A surface Zr atom (bonded to 6 O, and to O of the adsorbate; 1.2 Å below the adsorbate-free surface's top heavy atom) beside intact adsorbed SiMe3(OMe) on hydroxylated (-111) face of monoclinic-phase ZrO2 bearing 4.5 bridging OH groups per square nanometer (at a coverage of 0.75/nm²) was studied in r2SCAN ΔSCF on r2SCAN+rVV10 geometries (remark: its lab check passed, but had no case like this; its calibration, in a metal, may not carry over; a bond of the surface opens; less sure for a transition metal in a compound), where its Zr 3d5/2 core ionization energy (relative to the vacuum level of the surface with no adsorbate, calibrated using one experimental peak) equals 186.45 eV.